{"compound": "a single Ru adatom on Cu(100) with Zn in a quarter of its top layer", "method": "transition-state theory on RPBE with r2SCAN+rVV10's prefactor", "remark": "not checked against measurements; the added element's arrangement is assumed; the prefactor is assumed, and may be tenfold off", "rate per path of exchange with a surface atom (25 °C) [s⁻¹]": 1200, "rate per path of exchange with a surface atom (100 °C) [s⁻¹]": 95000, "rate per path of exchange with a surface atom (250 °C) [s⁻¹]": 1.4e+07, "rate per path of exchange with a surface atom (400 °C) [s⁻¹]": 2.3e+08}